DFT results

r2SCAN gives Zr2Mo4Zn3C3 in C2/c a computed band gap of 0.00 eV.

r2SCAN+rVV10 gives CaGe2Br6 in C2/m, #12 a mean Bader basin volume (Ca) of 13.5 Å³, a mean Bader basin volume (Ge) of 17.7 Å³ and a mean Bader basin volume (Br) of 36.9 Å³.

r2SCAN+U+rVV10 predicts that RhMn2I6 in C2/m, #12 has a mean electron mass of 5.30 m_e.

r2SCAN+rVV10 predicts that NpTl4S4 in C2/m, #12 has a sizes of spin moments (with spin-orbit coupling, Np) of 2.78 μB and a net spin moment (with spin-orbit coupling) of 2.87 μB per formula unit.